Computed values

optB88-vdW run on HfMo4CN4 [Imm2] finished: density of states within about 0.2 eV of the Fermi energy = 0.504 states/eV per atom
PBEsol run on MgCuZn4O6 [P3m1], on the lattice of MgCdZn4O6 (remark: doubtful) finished: density of states within about 0.4 eV of the Fermi energy = 0.270 states/eV per atom, spin polarisation of the electronic states near the Fermi level = -7.20 %
PBE+U run on LiCaNiF6 [P-31c] finished: unit cell dimension a = 5.142 Å, unit cell dimension c = 9.810 Å [lab value: a = 5.06 Å (LiCaAlF6 type)]
GFN1-xTB (tight binding) run on WSSe [Cm], +1.6% biaxial strain in the (100) plane, other dimensions held finished: conduction-band effective mass = 0.60 m0
r2SCAN+rVV10 run on MoAsBr [R3m], at 2 GPa finished: lowest zone-center optical phonon frequency (negative if imaginary) = 148.3 cm-1
PBE0 run on ordered Ge0.25Si0.75 [P3m1], +1.2% biaxial strain in the (0001) plane finished: computed band gap E_g = 1.6 eV
HSE06@PBE run on ordered In0.5Al0.5Sb [P3m1] finished: computed direct band gap = 0.998 eV
PBE run on K3NaCr2O8 [P-3m1], -3% uniaxial strain along [0001] finished: computed direct band gap = 2.931 eV
WC run on CdF2, sheet (remark: doubtful) finished: harmonic mean of the directional hole effective masses = 1.938 m0
PET-OMat-S (machine-learned potential) run on LaHg2 [P6/mmm], -2% biaxial strain in the (0001) plane finished: lowest zone-center optical phonon frequency (negative if imaginary) = 33.05 cm-1
PBE run on Ba3HfTi2O9 [Pmm2] finished: unit cell dimension a = 4.086 Å, lattice constant b = 12.13 Å, unit cell dimension c = 4.183 Å, volumetric mass density = 6.650 g/cm³, avg. NN distance r_NN = 2.129 Å, shortest Ba–X distance (X in the first shell) = 2.805 Å
PBE run on ordered Sc0.5In0.5N [R-3m], +1.2% biaxial strain in the (0001) plane finished: E_strain = 4.437 meV per atom, mean in-plane stress (negative in compression) = 4.679 GPa
PBEsol run on ordered Ta0.5Nb0.5P [Pmma] finished: formation enthalpy = -0.6 eV atom⁻¹
PBE+D3(BJ) run on NbPtSe4 [P2/m] finished: V/N = 21 Å³/atom
rev-vdW-DF2 run on ZrSn2SSe5, two-dimensional crystal (remark: doubtful) finished: IP = 6.1 eV
PBE run on anatase TiO2 [I41/amd] finished: relative energy vs. the Pnma polymorph = -10.24 meV per atom